Task: estimate the DFT (PBE) result for Zn4Sn2SiGeN8 (P1, triclinic) (remark: doubtful: it includes the strain energy of another functional's geometry).
Answer: energy of mixing from Zn2SnSiN4 and Zn2SnGeN4 in the Pc structure 3.123 meV/atom